Calculated properties

Q: What does CCSD(T)//ωB97X-D3(BJ) give for gaseous Ta(NH2)3 (name: triamidotantalum) (remark: not checked against measurements)?
A: The vertical ionization energy is 5.92 eV and the adiabatic ionization energy is 5.69 eV.

Q: What does r²SCAN + Boltzmann transport with a constant mean free path give for TiGeSb (P4/nmm) (r2SCAN structure) (remark: this method missed its lab check; so anisotropic that a polycrystal's value can lie far from the mean)?
A: The apparent carrier density from the size of the mean Hall coefficient at 295 K is 1.94 ×10²² cm⁻³ and the Hall mobility at 295 K per nm of mean free path is 1.91 cm²/(V s).

Task: estimate the r²SCAN result for an In atom (bonded to 5 O; 3.09 Å from the defect) at interstitial H (charge -1; as H on metal; nearest metals In at 1.9 Å, In at 2.0 Å, Ga at 2.8 Å, In at 3.0 Å and In at 3.1 Å) in amorphous In-Ga-Zn oxide (In:Ga:Zn = 4:1:1) (remark: such values missed their lab check, which had only other elements; a learned potential made the glass; usually not the lowest form at this charge).
Answer: quadrupole coupling C_Q of ¹¹⁵In -172 MHz and field-gradient asymmetry η 0.86

Q: What does HSE06-D3(BJ)//r²SCAN+rVV10 give for Hf(NO3)4 adsorbed on a-HfO2 with a surface OH coverage of 6.7 per nm² (1.19 nm² surface unit cell) (remark: not checked against measurements; a lower, reacted state exists; one patch of a glass that a learned potential made)?
A: The molecular adsorption energy (negative if bound) is -2.46 eV.

Task: estimate the transition-state theory on rev-vdW-DF2//r²SCAN+rVV10 result for the reaction [C5HF6O2]* + HfCp(NMe2)3 → NMe2* + [C5HF6O2]Hf(C5H5)(NMe2)2* (HfCp(NMe2)3 = (cyclopentadienyl)tris(dimethylamido)hafnium) at a full inhibitor layer of hexafluoroacetylacetone (enol) (bound by Hhfac → C5HO2F6* + ½ H2; 2.7 per nm²) on clean (111) surface of copper (1.48 nm² surface unit cell, gas-phase pressure of 10 Pa) (remark: not checked against measurements; from a constrained structure, not a true saddle; with estimated vibrations).
Answer: log10 of the rate constant of the reaction from the adsorbed state in s⁻¹ (250 °C) -8.3

Task: estimate the HSE06 + one-dimensional multiphonon theory result for palladium at the silicon position (PdSi) in β-trisilicon tetranitride (P6_3/m, #176) (μ_tot(q = -2) = 2 μB, μ_tot(q = -3) = 1 μB) (remark: one vibration describes it poorly; from an extrapolated curve; other routes probably dominate; such values missed their lab check badly, and real capture can be far faster).
Answer: direct multiphonon capture cross-section at 300 K (hole capture at charge -3) 9.5e-24 cm², direct multiphonon capture cross-section at 150 K (hole capture at charge -3) 5.2e-24 cm², direct multiphonon capture cross-section at 450 K (hole capture at charge -3) 2.6e-23 cm², direct multiphonon capture coefficient at 300 K (hole capture at charge -3) 1.1e-16 cm³/s and activation energy of the capture cross-section near 300 K (hole capture at charge -3) 0.05 eV

Q: What does HISS give for fluorine substituting for oxygen in amorphous gallium zinc oxide with Ga:Zn = 5:1 (O site, pre-defect bonds to Ga of 1.85/1.85/1.89 Å, E_F = E_C, vs. ½F2 and ½O2) (remark: a learned potential made the glass; not checked against measurements; one site in one model; the ion has left its site, so it's more like an interstitial near a neutral vacancy)?
A: The formation energy (charge -1) is 0.06 eV.

Task: estimate the transition-state theory on optB88-vdW//r²SCAN+rVV10 (no better than guessing on published processes) result for the initial uptake of tetrakis(dimethylamido)hafnium after the inhibitor N,N-dimethylaniline (100 Pa; a full layer wherever it stays) on bare W(110) versus amorphous Si3N4 with surface densities of 4.3 nm⁻² NH2 and 4.3 nm⁻² NH (p_precursor = 10 Pa) (remark: r2SCAN+rVV10 missed its lab check on sticking probabilities; first steps on ideal surfaces, not a film's selectivity; one patch of a glass that a learned potential made; the slab has a lower form; this approach missed its lab check on selectivity; uptake on W(110) is rough).
Answer: log10 of the uptake rate on W(110) over that on Si3N4 (150 °C) -14.5, log10 of the uptake rate on W(110) over that on Si3N4 (250 °C) -12.1 and log10 of the uptake rate on W(110) over that on Si3N4 (350 °C) -10.2

Q: What does r²SCAN give for an O atom (bonded to 1 Ga and 3 Zn; 2.76 Å from the defect) at interstitial H (charge -1; as H on metal; nearest metals Zn at 1.6 Å, In at 1.9 Å, Zn at 2.9 Å, In at 3.1 Å and Ga at 3.2 Å) in a-InGaZnO4 model prepared by cooling at 270 K/ps (remark: not checked against measurements; a learned potential made the glass; usually not the lowest form at this charge; without the cell's charged background, about 0.2 eV higher per unit of positive charge; with the core hole its sign may differ)?
A: The initial-state O 1s binding-energy shift (relative to its element's mean in the defect-free film) is -0.03 eV and the initial-state O 1s binding-energy shift (relative to the same atom without the defect) is -0.24 eV.

Task: estimate the HSE06 at r²SCAN's lattice result for the oxygen–oxygen complex (O_i–O_C) in 4H-carborundum (P6_3mc, #186) (4H polytype, charge +2, Cs symmetry, local vibrational mode: the highest of 2, an asymmetric C-O-Si stretch).
Answer: harmonic wavenumber 1186 cm-1

Task: estimate the B2GP-PLYP-D3(BJ)//ωB97X-D3(BJ) result for gaseous Ru(CO)4(thf) (name: tetracarbonyl(tetrahydrofuran)ruthenium) (remark: not checked against measurements).
Answer: vertical ionization energy 7.87 eV, adiabatic ionization energy 6.89 eV, adiabatic electron affinity (the anion is in loosely held pieces) 1.59 eV and anion vertical detachment energy (the anion is in loosely held pieces) 2.72 eV

Task: estimate the r²SCAN+rVV10 result for single Zr atom on freestanding 1H-WS2 monolayer with one S vacancy in the top S layer (adsorption site on approach from below) (remark: this method missed its lab check).
Answer: height above the sheet's mid-plane -3.16 Å